Simulation summary

With PBEsol+DMFT, we obtain for NbCsCl<sub>3</sub> (space group P6<sub>3</sub>/mmc, No. 194) (on the lattice of CsVCl3) a calculated energy band gap of 0.00 eV.